First-principles data

According to r²SCAN with semicore states, an In atom (bonded to 5 O at 2.09 to 2.21 Å) in amorphous indium zinc oxide with an atomic In:Zn ratio of 1:1 (defect-free, quenched sample 7) (remark: such values missed their lab check, which had only other elements; a learned potential made the glass) has a ¹¹⁵In quadrupolar coupling constant C_Q of -211 MHz. At the PBEsol on r²SCAN geometries level, an extra Mn atom in organosilicate glass (SiCOH) with two methyl groups to three Si (charge +1, Fermi level at mid-gap, mean over cells' lowest sites) (remark: not checked against measurements; the glass is a bond-switching model; this method may prefer other sites) shows an E_sol (ref. bulk Mn) of 3.51 eV and a solution energy with a gas-phase Mn atom as reference of -1.04 eV. According to HSE06 (partly with r²SCAN force constants) + T-matrix and Boltzmann transport, Ti at the C position in 3C-SiC (charge +1, 1 unpaired electron, Ti relaxed off the site, like an interstitial beside a vacancy, no free-carrier scattering, 1e20 defects/cm³) (remark: the same calculation in r2SCAN missed its lab check on dopants that give free carriers; the defect's scattering is probably a little low; leaves out scattering by the defect's spin or reorientation; may not be converged in the phonon mesh; from a small supercell, whose images affect the defect strongly) has a lattice contribution to the thermal conductivity at 200 K of 275 W/mK, a lattice contribution to the thermal conductivity at 400 K of 151 W/mK and a lattice contribution to the thermal conductivity at 600 K of 110 W/mK. At the DFT-HSE06 level, H-decorated N_Si near the interface of SiO₂ on Si(001), interface model 2 (0.8 Å into the amorphous SiO2 from interface 1) (remark: one site in one model; includes a wider rearrangement of the stack; its rebonding leaves an atom further out short of a bond; its depth differs with its charge; not checked against measurements) shows a dissociation energy for release of a free H atom, defect charge q = +1 in both initial and final states of 2.16 eV, a H detachment energy to a free atom (electron chemical potential at the Si valence band top, positive if bound) of 3.33 eV and an energy required to remove H as a free atom with E_F at the center of the Si bandgap of 3.89 eV. According to DFT-r2SCAN, an O atom (bonded to 4 In; 3.96 Å from the defect) at interstitial H (charge -1; as a hydroxyl; nearest metals In at 2.6 Å, In at 2.7 Å, In at 2.8 Å, In at 2.8 Å and In at 2.9 Å) in In₂O₃ with an amorphous structure (remark: such values missed their lab check; a learned potential made the glass; metals trap two of the electrons, and in HSE06 such forms are almost never as stable as charge +1; includes a lasting rearrangement of the glass; the sign means little, as η is near 1) has a ¹⁷O quadrupolar coupling constant C_Q of 1.60 MHz and a quadrupole asymmetry parameter η of 0.93. At the r²SCAN ΔSCF on r²SCAN+rVV10 geometries level, a surface Hf atom (bonded to 5 O, and to F of the adsorbate; 0.9 Å below the adsorbate-free surface's top heavy atom) beside intact adsorbed SF6 on bare monoclinic-phase HfO₂ (001) substrate (coverage 0.95 per nm²) (remark: its lab check passed, but had no case like this; the surface is metastable, as it has a lower form; its calibration, in a metal, may not carry over; less sure for a transition metal in a compound) shows a Hf 4f7/2 core ionization energy (relative to the vacuum level of the surface with no adsorbate, calibrated using one experimental peak) of 22.22 eV. According to DFT-r2SCAN, Ti-doped Σ3 (111)[1-10] symmetric tilt grain boundary in bcc Mo (substituting for Mo 3.8 Å from the boundary plane, one solute atom per 0.69 nm²) (remark: this method missed its lab check) has a segregation energy from substitutional solution in bulk molybdenum (negative when the solute is bound) of 0.18 eV. At the DFT-r2SCAN level, F1 Li1 in No. 225 (in tension along [111], other stresses relaxed) (remark: this method missed its lab check; in r2SCAN an instability sets in before the peak) shows an ideal strength in tension (first peak of the true stress vs. strain curve) of 38.3 GPa and an ideal strength to Young's modulus ratio of 0.234. At the DD-RSH-CAM level, an interstitial Pd atom in ordered Hf₀.₅Zr₀.₅O₂ in No. 4 (an ordered alloy) (remark: the guest may have taken a host atom's site) shows a closest palladium–oxygen distance, charge state -2 of 2.39 angstrom. According to PBEsol on HSE06 geometries, Hg on Ga's site in zinc-blende GaP in F-43m (charge 0, spin 1/2, about Cs symmetry, nucleus: Ga with 4 P at 2.34 to 2.37 Å, 2.34 Å from the atom with the most spin, mean of 2 alike) (remark: probably depends on the cell's size; sensitive to the k-mesh; the isotropic part lacks core polarization) has a ⁶⁹Ga isotropic hyperfine coupling of -16.0 MHz and a ⁶⁹Ga anisotropic hyperfine parameter b (A∥ = a + 2b) of 1.81 MHz. According to DFT-r2SCAN, As1 In1 in No. 216 (in compression along [100], other stresses relaxed) has a volumetric strain (expansion positive) under 12% compressive strain of -3.4 %, a volumetric strain (expansion positive) under 14% compressive strain of -4.0 %, a volumetric strain (expansion positive) under 16% compressive strain of -4.7 %, a volumetric strain (expansion positive) under 18% compressive strain of -5.4 %, a volumetric strain (expansion positive) under 20% compressive strain of -6.2 % and a volumetric strain (expansion positive) under 22% compressive strain of -7.0 %. According to HSE06+D3(BJ), interstitial H near the interface of amorphous Al2O3 on SnO(001) (4.9 Å into the amorphous Al2O3 from interface 2, bonded to 1 O at charge +1, bonded to 2 Al at charge -1) (remark: one site in one model; this method missed its lab check) has an isotropic H-1 hyperfine coupling constant of the atom with the largest spin density, charge state 0 of 1404.7 MHz. At the DFT-r2SCAN level, an O atom (bonded to 3 Ga; 3.78 Å from the defect) at interstitial H (charge +1; as a hydroxyl; nearest metals Ga at 2.3 Å, Ga at 2.6 Å, Ga at 2.7 Å, Ga at 2.7 Å and Ga at 2.9 Å) in Ga₂O₃ with an amorphous structure (remark: not checked against measurements; a learned potential made the glass; without the cell's charged background, about 0.2 eV higher per unit of positive charge; with the core hole its sign may differ) shows an O 1s BE shift (initial state only) vs. mean O BE of the defect-free film of 0.13 eV and an initial-state contribution to the O 1s binding energy shift, referenced to the same atom with no defect present of 0.14 eV. According to DFT-r2SCAN, the Mg–H complex (Mg(Al)–Hᵢ) in rhombohedral perovskite LaAlO₃ (charge 0, C1 symmetry, local vibrational mode: the 2nd highest of 4, a bend or wag of H across its bond to O) (remark: may depend on the cell's size and k-points) has a fractional contribution of the defect's hydrogen atom to the kinetic energy of the mode of 0.96 and an angle of the mode eigenvector to the crystallographic c axis at the defect's hydrogen atom of 87 °. According to DFT-r2SCAN, interstitial Ir in amorphous InGaZnO₄ (charge +3, mean over cells' lowest sites) (remark: a learned potential made the glass; charge or spin leaves the guest in some cells) has a Bader charge on the Ir atom of 1.51 e and a net spin magnetization of 0.7 μ_B. At the HSE06 on r²SCAN geometries level, an O atom (bonded to 2 In, 1 Ga and 1 Zn; 3.01 Å from the defect) at an O vacancy (charge +2; the missing O was bonded to 4 In; nearest metals In at 2.2 Å, In at 2.4 Å, In at 2.5 Å, In at 2.7 Å and In at 3.6 Å) in In-Ga-Zn oxide (amorphous, 4:1:1 metal atomic ratio) (remark: such values missed their lab check; a learned potential made the glass) shows a ¹⁷O quadrupolar coupling constant C_Q of 2.91 MHz.